{"compound": "P-31m BaSb2O6(10-11) on Cmcm Ta3N5(001)", "method": "r2SCAN+rVV10", "work of separation (WoS) [J/m^2]": 2.19, "shortest interfacial contact distance [Å]": 2.00, "interface dipole potential [eV]": 0.639}
{"compound": "F-43m CdS(110) on P6_3mc InN(11-20)", "method": "r2SCAN+rVV10", "work of separation (WoS) [J/m^2]": 0.896, "shortest interfacial contact distance [Å]": 2.20, "interface dipole potential [eV]": 0.461}
{"compound": "I4/mcm Mo2B(001) on Fm-3m BaO(100)", "method": "r2SCAN+rVV10", "remark": "this method failed a lab check: work of separation", "work of separation (WoS) [J/m^2]": 1.35}
{"compound": "I4/mmm In(110) on P4_2/mnm MgSb2O6(100), coincidence cell 2", "method": "r2SCAN+rVV10", "remark": "this method failed a lab check: work of separation", "work of separation (WoS) [J/m^2]": 1.19}
{"compound": "P6_3/mmc Hf(0001) on Pnma Pd3B(010)", "method": "r2SCAN+rVV10", "work of separation (WoS) [J/m^2]": 4.46, "shortest interfacial contact distance [Å]": 2.64, "work function difference (Hf minus Pd3B) [eV]": 0.200}
{"compound": "P-3m1 Ag2F(01-11) on P-3m1 MgBr2(0001)", "method": "r2SCAN+rVV10", "remark": "this method failed a lab check: work of separation", "work of separation (WoS) [J/m^2]": 0.350}
{"compound": "Fm-3m Ag(111) on P-3m1 MgO2H2(0001)", "method": "r2SCAN+rVV10", "remark": "this method failed a lab check: work of separation", "work of separation (WoS) [J/m^2]": 0.408}
{"compound": "Fm-3m CaSe(100) on Fm-3m Mg2Sn(111)", "method": "r2SCAN+rVV10", "work of separation (WoS) [J/m^2]": 0.700, "shortest interfacial contact distance [Å]": 2.66, "interface dipole potential [eV]": -0.715}
{"compound": "P6_3/mmc Ru(10-10) on C2/c CaAl4O7(100)", "method": "r2SCAN+rVV10", "remark": "this method failed a lab check: work of separation", "work of separation (WoS) [J/m^2]": 1.41}
{"compound": "P4/nmm CuMnAs(001) on Fm-3m NaBr(100)", "method": "r2SCAN+rVV10", "remark": "this method failed a lab check: work of separation", "work of separation (WoS) [J/m^2]": 0.461}
{"compound": "Fm-3m CaO(100) on Ia-3 Lu2O3(100)", "method": "r2SCAN+rVV10", "work of separation (WoS) [J/m^2]": 1.27, "shortest interfacial contact distance [Å]": 2.12, "interface dipole potential [eV]": -0.449}
{"compound": "C2/c Ba2ZnO3(010) on F-43m InP(110)", "method": "r2SCAN+rVV10", "work of separation (WoS) [J/m^2]": 0.572, "shortest interfacial contact distance [Å]": 2.07, "interface dipole potential [eV]": -2.21}